B3LYP-D4/C-PCM predicts that the first transition state in the aqueous oxidation of the Ge-Ge bond of Ge(OH)3-GeH3 (a cluster model of germanium) by peracetic acid (3 further explicit waters, etchant at 1 mol/L, multistep oxidation; at this point: Ge-O forms) has a Ge-Ge distance (bond to the leaving group) of 2.435 Å, a magnitude of the imaginary frequency of 49 cm-1, a Ge-O distance (forming bond) of 2.633 Å and an angle between the forming bond and the bond to the leaving group of 85 degrees. B3LYP-D4/C-PCM predicts that the first transition state in the aqueous oxidation of the Ge-Ge bond of GeF3-GeH3 (a cluster model of germanium) by H2O2 (3 further explicit waters, etchant at 1 mol/L, multistep oxidation; at this point: Ge-O forms, Ge-Ge breaks and H transfer) has a Ge-Ge distance (bond to the leaving group) of 2.480 Å and a magnitude of the imaginary frequency of 46 cm-1. B3LYP-D4/C-PCM predicts that the first intermediate in the aqueous oxidation of the Ge-Ge bond of GeF3-GeH3 (a cluster model of germanium) by peracetic acid (3 further explicit waters, etchant at 1 mol/L, multistep oxidation; at this point: with the bond broken and nothing in its place) has a Ge-Ge distance (bond to the leaving group) of 6.822 Å. B3LYP-D4/C-PCM predicts that the transition state in the aqueous oxidation of the Ge-Ge bond of GeH3-GeH3 (a cluster model of germanium) by HO2⁻ (3 further explicit waters, etchant at 1 mol/L, one-step oxidation; at this point: 2 Ge-O bonds form, Ge-Ge breaks, O-O breaks and H transfer) has a Ge-Ge distance (bond to the leaving group) of 2.580 Å, a magnitude of the imaginary frequency of 528 cm-1, a Ge-O distance (forming bond) of 2.268 Å and an angle between the forming bond and the bond to the leaving group of 53 degrees. B3LYP-D4/C-PCM predicts that the intermediate in the aqueous cleavage of the Ge-Ge bond of Ge(GeH3)(SiH3)(OH)-GeH3 (a cluster model of SiGe) by F⁻ (3 further explicit waters, etchant at 1 mol/L, direct path with no adduct; at this point: with the bond broken and a new group on the center) has a Ge-Ge distance (bond to the leaving group) of 3.853 Å, a Ge-F distance (new bond) of 1.836 Å and an angle between the new bond and the bond to the leaving group of 159 degrees. B3LYP-D4/C-PCM predicts that the second transition state in the aqueous cleavage of the Ge-Ge bond of GeH2F-GeH3 (a cluster model of germanium) by F⁻ (3 further explicit waters, etchant at 1 mol/L, direct path with no adduct; at this point: H transfer) has a Ge-Ge distance (bond to the leaving group) of 4.234 Å and a magnitude of the imaginary frequency of 288 cm-1. B3LYP-D4/C-PCM gives the first intermediate in the aqueous cleavage of the Ge-Ge bond of Ge(GeH3)(OH)2-GeH3 (a cluster model of germanium) by HF with H3O⁺ (3 further explicit waters, etchant at 1 mol/L, its parts already together, associative path; at this point: adduct) a Ge-Ge distance (bond to the leaving group) of 2.452 Å, a Ge-F distance (new bond) of 1.824 Å and an angle between the new bond and the bond to the leaving group of 114 degrees.